{"formula": "α-AlF3(01-12) at its fivefold site", "case": "ligand transfer F* + AlCl(CH3)2 → Cl* + AlF(CH3)2, which hands Cl to a top Al atom (originally bonded to 5 F; already with 2 Cl in place of as many F), 1.92 nm² cell", "xc": "ωB97M-V//r2SCAN+rVV10", "remark": "not checked against measurements; other bonds change too; the ligand ends on another atom", "reaction energy ΔE = E(separated products) − E(separated reactants) [eV]": 0.54, "energy to desorb the gaseous product [eV]": 1.52}
{"formula": "the reaction ZrBr4* + Si* → ZrBr3* + SiBr* on Si-terminated ZrSi2(021) (axes c < a < b)", "xc": "r2SCAN+rVV10//rev-vdW-DF2", "remark": "this method puts whole depositions too far uphill", "reaction energy with each species adsorbed separately [eV]": -0.46}
{"formula": "reaction Ru(Me-amd)2(CO)* → Ru(Me-amd)2* + CO* on Al/Ru-terminated RuAl(110)", "case": "Me-amd: N,N'-dimethylacetamidinate", "xc": "optB88-vdW//rev-vdW-DF2", "remark": "this method puts whole depositions too far uphill", "reaction energy with each species adsorbed separately [eV]": -0.73}
{"formula": "N2O* dissociation to NO* and N* on the Ir(111) surface at a Cp precoverage of 1.9 nm⁻²", "case": "simulation cell of 1.61 nm² in the surface plane", "xc": "r2SCAN+rVV10//rev-vdW-DF2", "remark": "not checked against measurements; the layer rearranges into a lower form than its reference; the layer has a lower arrangement that the search missed", "reaction energy with each species adsorbed separately [eV]": -1.11}
{"formula": "the reaction CH3OH* → CH2OH* + H* on Rh(211) precovered with 1.7 (MeCp) per nm²", "case": "1.78 nm² cell", "xc": "rev-vdW-DF2", "remark": "not checked against measurements; the layer has a lower arrangement that the search missed", "reaction energy with each species adsorbed separately [eV]": -0.34}
{"formula": "H-Ge(111) surface with each top Ge atom singly terminated", "case": "etch step (*Ge)SiH2(OH) → *GeH + SiH(OH)(g) (SiH(OH) leaving), periodic slab with a lateral area of 1.25 nm²", "xc": "HSE06-D3(BJ)//r2SCAN+rVV10 with a ωB97M-V cluster correction", "remark": "r2SCAN+rVV10 missed its lab check on desorption", "ΔE for the reaction giving separated products [eV]": 2.32}
{"formula": "Si0.5Ge0.5(100)-(2×1), with one Cl on each dimer atom", "case": "etch step (*Ge)(*Si)GeCl2 + Cl(g) → (*Ge)GeCl3 + *Si• (Cl• breaking the Ge-Si back bond, from the Ge side; once the site has reacted with 1 Cl2), at a site where one Ge atom starts bonded to Cl at 2.18, Cl at 2.27, Si at 2.44, Ge at 2.53 Å, 1.22 nm² cell", "xc": "RPBE//r2SCAN+rVV10", "remark": "not checked against measurements; includes the strain of a crowded layer; one random arrangement of the alloy; the path was followed in a higher electronic state; without the halogen atom's spin-orbit coupling", "ΔE from the separated reactants to the product [eV]": -1.52}
{"formula": "dissociation of adsorbed Al(CH2CHCH2)(C2H5)2 into adsorbed Al(C2H5)2 and CH2CHCH2 on the Al-terminated NiAl(100) surface", "xc": "rev-vdW-DF2", "remark": "this method puts whole depositions too far uphill", "reaction energy with each species adsorbed separately [eV]": -0.63}
{"formula": "Al(CH3)ClI* → Al(CH3)I* + Cl* on Al/Cu-terminated θ-CuAl2(101)", "xc": "optB88-vdW//rev-vdW-DF2", "remark": "this method puts whole depositions too far uphill", "reaction energy with each species adsorbed separately [eV]": 0.06}
{"formula": "ZnF_ads + H_ads → Zn_ads + HF_ads on the (111) surface of platinum", "xc": "RPBE//rev-vdW-DF2", "remark": "this method puts whole depositions too far uphill", "reaction energy with each species adsorbed separately [eV]": 0.66}
{"formula": "*SiCl2I2 → *SiClI2 + *Cl on Mo5Si3(110) (Si-terminated)", "xc": "optB88-vdW//rev-vdW-DF2", "remark": "not checked against measurements", "reaction energy with each species adsorbed separately [eV]": -1.72}
{"formula": "the reaction Co(acac)* → Co* + acac* on Co/Si-terminated CoSi2(110)", "case": "acac: acetylacetonate", "xc": "RPBE//rev-vdW-DF2", "remark": "this method puts whole depositions too far uphill", "reaction energy with each species adsorbed separately [eV]": -0.80}
{"formula": "slab of Si(111) in which every first-layer atom is bonded to one OH", "case": "etch step (*Si)3Si(OH) + HCl(g) → (*Si)2SiCl(OH) + *SiH (HCl breaking the Si-Si back bond), periodic slab with a lateral area of 1.15 nm²", "xc": "rev-vdW-DF2//r2SCAN+rVV10", "remark": "not checked against measurements", "reaction energy ΔEr (product relative to isolated reactants) [eV]": -0.15, "product energy relative to the separated reactants at the best site found [eV]": -0.37}
{"formula": "vitreous La2Si2O7", "case": "reaction La-O + H2 → La-H + H-O of one molecule with one La-O bond, for a single typical 2.53 Å bond, target La 8-fold coordinated by O, leaving O 4-fold by La at 93°, 103° and 111° to the bond", "xc": "r2SCAN+rVV10", "remark": "this method missed its lab check on reaction energies; a learned potential made the glass; other bonds change too; the search is unsure in glasses with a metal; counted from a lower form of the glass", "ΔrE relative to the infinitely separated molecule and glass, negative if exoergic [eV]": 1.79}
{"formula": "the reaction Ta(CH3)(NH2)Cl2* → Ta(CH3)Cl2* + NH2* on N-terminated ε-TaN(10-11)", "xc": "rev-vdW-DF2", "remark": "this method puts whole depositions too far uphill", "reaction energy with each species adsorbed separately [eV]": -0.51}
{"formula": "the reaction Al(CH3CH(CH2)CH3)F2* → Al(CH3CH(CH2)CH3)F* + F* on Al-terminated D023-ZrAl3(110)", "xc": "optB88-vdW//rev-vdW-DF2", "remark": "this method puts whole depositions too far uphill", "reaction energy with each species adsorbed separately [eV]": 0.27}
{"formula": "(110) MgF2", "case": "ligand transfer F* + GeCl4 → Cl* + GeFCl3, which hands Cl to a top Mg atom (originally bonded to 5 F), lateral cell area of 1.58 nm²", "xc": "r2SCAN+rVV10", "remark": "not checked against measurements; the ligand ends on another atom", "reaction energy ΔE = E(separated products) − E(separated reactants) [eV]": 0.42}
{"formula": "vitreous GeS2", "case": "reaction Ge-S + H2 → Ge-H + H-S of one molecule with one Ge-S bond, for one representative 2.26 Å Ge–S bond, attacked Ge coordinated by 4 S, leaving S by 2 Ge, Ge–S–Ge angle 83°", "xc": "PBE0-D3(BJ) on r2SCAN+rVV10 geometries", "remark": "the same calculation in r2SCAN+rVV10 missed its lab check on reaction energies; a learned potential made the glass", "ΔrE relative to the infinitely separated molecule and glass, negative if exoergic [eV]": 0.34}
{"formula": "amorphous HfO2 with 6.7 OH per nm²", "case": "etch step *Hf + *OH + HF(g) + NH3(g) → *Hf-F + H2O(g) + NH3(g) (HF turning OH into H2O, with NH3 as the proton's relay), 1.19 nm² cell", "xc": "r2SCAN+rVV10", "remark": "not checked against measurements; one patch of a glass that a learned potential made; the product is barely a minimum", "ΔE_rxn (separated reactants → adsorbed products, before desorption) [eV]": -1.63}
{"formula": "SiH3CH3* → SiH2CH3* + H* over RuSi(110) in the CsCl structure type, Ru/Si-terminated, carrying 6.2 CO/nm²", "case": "simulation cell of 0.97 nm² in the surface plane", "xc": "rev-vdW-DF2", "remark": "not checked against measurements; it may split as it lands", "reaction energy with each species adsorbed separately [eV]": -0.27}
{"formula": "LiF(100)", "case": "ligand transfer F* + CF3COOH → CF3COO* + HF, which hands CF3COO to a top Li atom (originally bonded to 5 F), 1.18 nm² cell", "xc": "HSE06-D3(BJ)//r2SCAN+rVV10", "remark": "not checked against measurements; the ligand ends on another atom", "reaction energy ΔE = E(separated products) − E(separated reactants) [eV]": 0.19}
{"formula": "reaction Al(C2H5)(Cp)* → Al(Cp)* + C2H5* on Al/Cu-terminated η2-CuAl(001) (axes b < c < a)", "xc": "optB88-vdW//rev-vdW-DF2", "remark": "this method puts whole depositions too far uphill", "reaction energy with each species adsorbed separately [eV]": -0.08}
{"formula": "vitreous As2Se3", "case": "reaction As-Se + NH3 → As-NH2 + H-Se of one molecule with one As-Se bond, at one 2.43 Å bond selected for low transition-state and product energies, attacked As coordinated by 3 Se, leaving Se by 2 As, As–Se–As angle 91°", "xc": "rev-vdW-DF2 on r2SCAN+rVV10 geometries", "remark": "the same calculation in r2SCAN+rVV10 missed its lab check on reaction energies; a learned potential made the glass", "ΔrE relative to the infinitely separated molecule and glass, negative if exoergic [eV]": 0.47}
{"formula": "vitreous HfSiO4", "case": "reaction Si-O + CH3OH → Si-OCH3 + H-O of one molecule with one Si-O bond, one site chosen for a low-lying TS, bond length 1.62 Å, attacked Si neighbors: 4 O, leaving O neighbors: 1 Si + 2 Hf, angles to the bond: 93°, 171°", "xc": "PBE0-D3(BJ) on r2SCAN+rVV10 geometries", "remark": "the same calculation in r2SCAN+rVV10 missed its lab check on reaction energies; a learned potential made the glass; other bonds change too; the search is unsure in glasses with a metal; the attacked bond doesn't fully break", "ΔrE relative to the infinitely separated molecule and glass, negative if exoergic [eV]": -0.09}
{"formula": "NiCl2* dissociation into NiCl* and Cl* on Si-terminated NiSi2(111) with 15.6 preadsorbed Ni atoms per nm²", "case": "simulation cell of 1.15 nm² in the surface plane", "xc": "RPBE//rev-vdW-DF2", "remark": "this method puts whole depositions too far uphill", "reaction energy with each species adsorbed separately [eV]": 0.32}
{"formula": "*CH2CHCCH → *CH2CHCC + *H on Ni2Al3(10-11) (Al-terminated)", "xc": "RPBE//rev-vdW-DF2", "remark": "not checked against measurements", "reaction energy with each species adsorbed separately [eV]": 0.42}
{"formula": "AlN(10-10) surface with one OH on every surface Al atom and one H on every surface N atom", "case": "etch step *Al + *NH2 + HBr(g) → *Al-Br + NH3(g) (HBr turning NH2 into NH3; once the site has reacted with 1 HBr), periodic slab with a lateral area of 0.93 nm²", "xc": "r2SCAN+rVV10", "remark": "not checked against measurements; the surface is metastable, as it has a lower form", "reaction energy ΔEr (free reactants → free products) [eV]": 0.35}
{"formula": "CH2C* → CH2* + C* on Si/Ti-terminated Ti5Si3(0001)", "xc": "optB88-vdW//rev-vdW-DF2", "remark": "not checked against measurements; the program warned about an electronic state; an adsorbed atom has sunk below the surface", "reaction energy with each species adsorbed separately [eV]": -2.59}
{"formula": "Si2H6* → SiH3SiH2* + H* (MnP-type RhSi(011), b < a < c, Si-terminated, precovered with 12.6 Si nm⁻²)", "case": "simulation cell of 1.58 nm² in the surface plane", "xc": "optB88-vdW//rev-vdW-DF2", "remark": "not checked against measurements; the search may have missed a lower arrangement of the layer", "reaction energy with each species adsorbed separately [eV]": -0.75}
{"formula": "amorphous SrTiO3", "case": "reaction Sr-O + NH3 → Sr-NH2 + H-O of one molecule with one Sr-O bond, at one 2.61 Å bond picked for a low product, with the attacked Sr bonded to 8 O, and the leaving O to 1 Ti and 3 Sr at angles of 87°, 104° and 159° to the bond", "xc": "r2SCAN+rVV10", "remark": "this method missed its lab check on reaction energies; a learned potential made the glass; other bonds change too; the search is unsure in glasses with a metal; the attacked bond doesn't fully break", "ΔrE relative to the infinitely separated molecule and glass, negative if exoergic [eV]": 0.12}
{"formula": "the reaction SiH3Cl* → SiH3* + Cl* on Si-terminated tetragonal MoSi2(112) precovered with 2.4 (CH3)3CN per nm²", "case": "1.65 nm² cell", "xc": "r2SCAN+rVV10//rev-vdW-DF2", "remark": "not checked against measurements", "reaction energy with each species adsorbed separately [eV]": -0.98}
{"formula": "vitreous InGaZnO4", "case": "reaction In-O + H2S → In-SH + H-O of one molecule with one In-O bond, for a single typical 2.12 Å bond, target In 5-fold coordinated by O, leaving O 4-fold by In at 90°, 99° and 117° to the bond", "xc": "rev-vdW-DF2 on r2SCAN+rVV10 geometries", "remark": "the same calculation in r2SCAN+rVV10 missed its lab check on reaction energies; a learned potential made the glass; other bonds change too; the search is unsure in glasses with a metal; the attacked bond doesn't fully break", "ΔrE relative to the infinitely separated molecule and glass, negative if exoergic [eV]": 2.70}